Simulation summary

Compound	Symmetry	Case	Method	Remark	Result
MoVS2Se2	P3m1	at 1 gigapascals	rVV10	-	lowest Γ-point phonon frequency excluding acoustic modes (imaginary reported as negative) 28.94 1/cm
GaB2N2Sb	P3m1	-	BEEF-vdW	-	mean atomic volume 13.7 Å³/atom
Mg2KGaS4	I-42m	in the Mg2AgGaS4 lattice	PBEsol	-	lowest Γ-point phonon frequency excluding acoustic modes (imaginary reported as negative) -28.63 1/cm; mean high-frequency relative permittivity 4.366; direction-averaged n(0) 2.090; signed birefringence (n_ε − n_ω) 0.082
BaSr3CaO5	Cm	-	HSEsol+SOC	-	mean atomic volume 16.8 Å³/atom
epsilon-Cu3Sn	Pmmn	-	r²SCAN	without LO-TO splitting	highest-frequency Γ mode without LO–TO splitting 220 1/cm
lithium peroxide	P4_2/mmc	-	PBEsol	-	N(E) within ~0.2 eV of E_F 0.425 states/eV per atom; intraband plasma frequency ω_p (isotropic average) 5.966 eV; bare c-axis plasma frequency ω_p,c 10.11 eV; ρ × λ (directional average) 12.09 10⁻¹⁶ Ω m²; in-plane ρλ product 43.28 10⁻¹⁶ Ω m²; product of resistivity and electron mean free path along the c direction 4.951 10⁻¹⁶ Ω m²
Ca6InGaO2	Fm-3m	-	MACE-MPA-0 (machine-learned potential)	-	mean atomic volume 23.0 Å³/atom
Ta2Ni2Sn	Cmmm	-	LDA	-	mean atomic volume 14.9 Å³/atom
MnGe2I6	C2/m	-	rVV10	-	net magnetization 0.56 Bohr magnetons per atom
Hf2CrMn3	R-3m	+1.5% axial strain along [1-100] at fixed cross-section	PBEsol	without LO-TO splitting	highest-frequency Γ mode without LO–TO splitting 341 1/cm
Ca2NI	P6_3/mmc	(10-10) plane strained biaxially by +2%	r²SCAN	-	E_strain 6.277 meV/atom; average in-plane stress (tensile positive) 2.132 GPa
LaInC	P4/nmm	-	HSE06	-	ΔH_f 0.44 eV/atom
Pd4ZnGaP	P4/mmm	-	PET-OMat-S (machine-learned potential)	-	mean atomic volume 15.1 Å³/atom
MgScCu4	F-43m	-2% uniaxial strain along [111]	r²SCAN	without LO-TO splitting	highest-frequency Γ mode without LO–TO splitting 309 1/cm
VPd	Pmma	-0.75% uniaxial deformation along [100]	HSE06	-	mean atomic volume 13.8 Å³/atom
Ruddlesden-Popper barium orthostannate	I4/mmm	+4.5% axial strain along [100] at fixed cross-section	r²SCAN	-	calculated E_g^dir 3.448 eV